Formula	Symmetry	Theory	Remark	Result
IrTeSe2	No. 1	r²SCAN	-	density of states at the Fermi energy 0.033 per eV per atom
C15H14Br2O4	P-1	r2SCAN+rVV10	-	computed direct gap Eg^dir 2.74 eV
Ni-Pt compound Ni4Pt	No. 74	r²SCAN	-	formation energy from the elements 0.00 eV atom⁻¹
MgInGa3	P21/c	r²SCAN	-	Ga 4p electron count per atom (filled states) 2.3; Ga 4p-band center vs. EF (occupied states) -3.49 eV
Pt-Cu-Au compound PtCu3Au	No. 15	r²SCAN	-	shortest Cu–Cu distance 2.58 Å; NN Pt–Cu separation 2.60 Å; NN Cu–Au separation 2.65 Å
C4H14F4N2O2V	No. 2	r2SCAN+rVV10	-	stiffness coefficient c44 13.9 GPa; stiffness coefficient c55 16.6 GPa; stiffness coefficient c66 12.6 GPa; stiffness coefficient c14 1.2 GPa; stiffness coefficient c15 10.4 GPa; stiffness coefficient c16 1.3 GPa
titanium tungsten oxide (TiWO4)	No. 10	r2SCAN+U shifted to the HSE06 gap	-	computed absorption onset relative to the band gap 0.53 eV; E_onset (direct absorption, α = 10/μm) 1.32 eV; direct contribution to the absorption coefficient at 589 nm 15 per μm; theoretical maximum power conversion efficiency of a 0.5 μm thick solar cell from direct absorption 13.9 %
Ce-Rh-In compound CeRhIn	No. 189	r²SCAN	-	Ce 5d electron count per atom (filled states) 2.2; Ce 5d-band center vs. EF (occupied states) -2.26 eV; Ce 4f electron count per atom (filled states) 1.2; Ce 4f-band center vs. EF (occupied states) -0.32 eV; Rh 4d electron count per atom (filled states) 8.4; Rh 4d-band center vs. EF (occupied states) -2.23 eV
rubidium sodium gold phosphide (Rb3Na2AuP2)	No. 194	r2SCAN+rVV10	-	main component Vzz of the EFG tensor at Na 1.69 ×10²¹ V/m²; asymmetry parameter η of the Na EFG tensor 0.00; Na quadrupolar coupling constant CQ (absolute value) 4.24 MHz; maximum sodium nuclear quadrupole resonance (NQR) frequency 2.12 MHz; main component Vzz of the EFG tensor at P 1.40 ×10²¹ V/m²; asymmetry parameter η of the P EFG tensor 0.00
silver magnesium molybdenum oxide (Ag3Mg4Mo6O24)	No. 2	r²SCAN	metallic, and in good metals electrons carry most of the heat	bulk modulus divided by modulus of rigidity 2.52; longitudinal wave velocity 4.83 km/s; transverse elastic wave velocity vt 2.46 km/s; mean sound speed 2.76 km/s; Debye temperature θD 337 K; minimal lattice thermal conductivity (k_min) 0.91 W m⁻¹ K⁻¹
C28H20CoN8O12	C2	r2SCAN+rVV10	-	Co 3d electron count per atom (filled states) 7.2; occupied Co 3d band centre relative to the VBM -1.80 eV; C 2p electron count per atom (filled states) 2.6; occupied C 2p band centre relative to the VBM -6.09 eV; O 2p electron count per atom (filled states) 4.4; occupied O 2p band centre relative to the VBM -4.74 eV
barium tantalum nitride (BaTaN2)	No. 64	r²SCAN	-	Ba 5p electron count per atom (filled states) 6.0; occupied Ba 5p band centre relative to the VBM -14.08 eV; Ta 5d electron count per atom (filled states) 3.0; occupied Ta 5d band centre relative to the VBM -4.57 eV; N 2p electron count per atom (filled states) 4.2; occupied N 2p band centre relative to the VBM -4.47 eV